Simulation summary

* SrCu3Si2 in P63/mmc: GGA-PBEsol elastic stiffness coefficient c33 132.3 GPa, elastic stiffness coefficient c44 44.19 GPa, Poisson's ratio νH in the Hill approximation 0.307, longitudinal wave speed cL in a polycrystal 5.057 km s⁻¹, transverse wave speed cT in a polycrystalline solid 2.670 km s⁻¹, Debye temperature (elastic) 349.3 K
* Na3Sr2CaSb2Bi in Amm2, (010) surface, 20.9 Å film: HISS electron affinity χ 1.96 eV
* V5MoFe4 in P4/mmm: PBEsol+DMFT largest lasting magnetic moment of any d shell in the paramagnetic regime 1.011 μB, highest instantaneous on-site magnetic moment of the d electrons 1.971 μB, quasiparticle mass enhancement 1/Z 2.070
* (001) Nb2V2C3 surface in C2/m, thickness t = 10.0 Å: HSE06 hybrid DFT average DOS within approximately ±0.2 eV of the Fermi level 0.364 states/eV per atom
* (100) Pd6CuZn2 surface in Fmmm, thickness t = 8.0 Å: HSEsol theoretical bandgap 0.00 eV
* Mo2SSeTe2, neutral Te vacancy (site 2 of 2) in a sheet, 36-atom cell: r2SCAN meta-GGA (remark: doubtful) electron affinity χ 4.38 eV
* MnCuGa in P-62m: PBEsol+DMFT largest lasting magnetic moment of any d shell in the paramagnetic regime 3.334 μB, highest instantaneous on-site magnetic moment of the d electrons 3.522 μB
* (10-11) BaFe2H6 surface in P6/mmm, thickness t = 12.3 Å: r2SCAN+rVV10 magnetic moment per atom 0.57 μ_B/atom
* SrInClBr2 in P2_1/m: GGA-PBEsol (remark: without LO-TO splitting) maximum zone-center phonon frequency (no LO-TO splitting) 185 cm⁻¹
* cubic potassium tantalum oxide, substitutional Re impurity at the Ta site (ReTa), site fraction 1/7: r2SCAN meta-GGA (remark: doubtful: two programs disagree under PBEsol) substitution energy E_sub 6.02 eV
* KSr2BiO5 in Immm: MACE-MPA-0 (machine-learned potential) incompressibility 76 GPa
* Zr4C2AsSe in P-6m2: r2SCAN meta-GGA atomic volume 16.5 Å3/atom
* SrAu2AgAl2 in P-3m1: GGA-PBEsol average DOS within approximately ±0.2 eV of the Fermi level 0.378 states/eV per atom, Voigt–Reuss–Hill shear modulus 37.04 GPa, isotropic Young's modulus in the Voigt–Reuss–Hill (VRH) scheme 95.38 GPa, elastic stiffness coefficient c11 156.2 GPa, elastic stiffness coefficient c12 60.07 GPa, elastic stiffness coefficient c13 46.51 GPa
* MoMnGaC in P-3m1: PET-OMat-S (machine-learned potential) elastic stiffness coefficient c44 108.2 GPa, Poisson's ratio νH in the Hill approximation 0.293, longitudinal wave speed cL in a polycrystal 6.149 km s⁻¹, transverse wave speed cT in a polycrystalline solid 3.325 km s⁻¹, Debye temperature (elastic) 478.6 K
* ZrI3 in P63/mcm, Te substituting for I, 16.7% Te: r2SCAN+rVV10 (remark: doubtful: the moment doesn't fit the electron count, so bands are partly filled on this k-mesh) theoretical energy gap between occupied and unoccupied states 0.000 eV
* Sr3Zn3Ga in P-1, (110) surface, 8.4 Å film: rev-vdW-DF2 work function 2.62 eV
* ordered HfS1.5Se0.5 in P-3m1, isolated sheet, thickness 1 layer: optB86b-vdW ionization potential (IP) 6.21 eV
* HgC4N2H4Br2 in C2/m, neutral Br monovacancy (VBr), supercell of 26 atoms: PBEsol+SOC net spin magnetic moment per cell 0.999 μB, maximum site-projected spin moment 0.330 μB, maximum absolute local orbital moment 0.003 μB
* (11-20) TiTa2Ru4Al surface in R-3m, thickness t = 4.3 Å: r2SCAN+SOC average DOS within approximately ±0.2 eV of the Fermi level 0.603 states/eV per atom
* In5AlN3As3 in P31m: GGA-PBEsol average DOS within approximately ±0.4 eV of the Fermi level 0.245 states/eV per atom
* (11-20) LaPbSbO6 surface in P312, thickness t = 5.5 Å: HSE06 hybrid DFT surface energy γ 1.01 J/m²
* (11-20) TiMo3Ga2C2 surface in P3m1, thickness t = 4.5 Å: r2SCAN+D3(BJ)-ATM theoretical bandgap 0.00 eV
* (10-11) Au3SnBi3 surface in R-3, thickness t = 13.6 Å: HSE12s theoretical bandgap 0.00 eV
* PbSnTeS in Pmmm: GGA-PBEsol incompressibility 52 GPa
* FrLiPo in P4/nmm, substitutional Na impurity at the Li site (NaLi), site fraction 1/8: DSH theoretical maximum bandgap in the neighbourhood of the Fermi energy 2.467 eV, theoretical energy gap between occupied and unoccupied states 2.467 eV
* K2UO4 in I4/mmm, neutral K vacancy, 35-atom cell: PBEsol+U maximum site-projected spin moment 0.057 μB
* Rh2Pd in P-3m1, substitutional Au impurity at the Pd site (AuPd), site fraction 1/9: HSE06 hybrid DFT substitution energy E_sub 0.20 eV
* cubic boron monoarsenide, substitutional Fe impurity at the B site (FeB), site fraction 1/27: GGA-PBEsol substitution energy E_sub 2.27 eV
* monoclinic AlNbO4 in C2/m, Fe substituting for Al, 25% Fe: HSE06 hybrid DFT theoretical maximum bandgap in the neighbourhood of the Fermi energy 3.842 eV, theoretical energy gap between occupied and unoccupied states 3.842 eV, net spin magnetic moment per cell 5 μB, maximum site-projected spin moment 4.125 μB
* CaCo2P2 in P3_221: r2SCAN meta-GGA length of lattice vector a 6.315 Å, c lattice constant 6.537 Å
* TaMoTe4, isolated sheet: HSE06 hybrid DFT work function 5.13 eV
* Zn2MgCdS3Se in Pm: GGA-PBEsol (remark: doubtful) hole effective mass (harmonic mean over directions) 0.632 m_e